Calculated properties

PET-OMat-S (machine-learned potential) run on rhombohedral MnCoRu2O6 (space group R3), m/n superlattice, m = 1, n = 1 (remark: not the ground state) finished: bulk modulus B_0 = 184 GPa
PBE+D3(BJ) run on WS2, sheet, two layers, turned 180°, S over a hollow finished: bilayer E_bind per unit area = 0.488 J/m²
r2SCAN run on trigonal ordered Mo0.5W0.5SiC2 (space group P3m1), m/n superlattice, m = 2, n = 2 finished: near-Fermi-level density of states (DOS, window half-width ≈ 0.4 eV) = 0.393 states/eV per atom
r2SCAN run on monoclinic PdPtGeSi (space group Pm), m/n superlattice, m = 1, n = 1 finished: near-Fermi-level density of states (DOS, window half-width ≈ 0.4 eV) = 0.254 states/eV per atom
HSE06 run on MoSeTe, two-dimensional crystal finished: theoretical smallest direct gap = 1.940 eV
PBEsol run on tetragonal ordered RuCoZnSi0.5Ge0.5 (space group P-4m2), m/n superlattice, m = 2, n = 2 finished: cell volume per atom = 12.0 Å3/atom
PBEsol run on trigonal Pb4GeCSn2 (space group P3m1), m/n superlattice, m = 1, n = 1 (remark: doubtful: it includes the strain energy of another functional's geometry) finished: formation energy per atom = 0.66 eV/atom
PBE run on trigonal ordered Mg0.5Zn0.5O (space group P3m1), m/n superlattice, m = 3, n = 3 finished: conduction-band effective mass = 0.27 mₑ
LDA run on trigonal ordered Ge0.25Si0.75 (space group P3m1) finished: cell volume per atom = 20.0 Å3/atom
PBE+D3(BJ) run on copper monoiodide, two-dimensional crystal, bilayer, 0° twist, I atop I finished: bilayer E_bind per unit area = 0.220 J/m²
vdW-DF run on trigonal NbWTa2S3Te3Se2 (space group P3m1), m/n superlattice, m = 1, n = 1 finished: near-Fermi-level density of states (DOS, window half-width ≈ 0.4 eV) = 0.607 states/eV per atom
PBEsol run on monoclinic PdPtSi2 (space group P21/m), m/n superlattice, m = 1, n = 1 finished: avg. distance from Pd to its 10 NNs = 2.655 Å, avg. distance from Pt to its 10 NNs = 2.656 Å
LDA run on MoVS2Se2 (space group P3m1) (remark: doubtful: it includes the strain energy of another functional's geometry) finished: formation energy per atom = -0.89 eV/atom
PBEsol run on orthorhombic lanthanum nickel dicarbide (space group Amm2) (remark: doubtful: it includes the strain energy of another functional's geometry) finished: formation energy per atom = -0.26 eV/atom
PET-OMat-S (machine-learned potential) run on trigonal CdSnNP (space group P3m1) finished: second-order elastic constant C11 = 73.76 GPa, second-order elastic constant C12 = 74.86 GPa, second-order elastic constant C13 = 56.08 GPa, second-order elastic constant C33 = 127.6 GPa, second-order elastic constant C44 = 20.80 GPa, highest zone-center phonon frequency of the computed cell = 403.2 1/cm
PBE run on orthorhombic TiTaN (space group Cmmm) finished: formation energy per atom = -1.07 eV/atom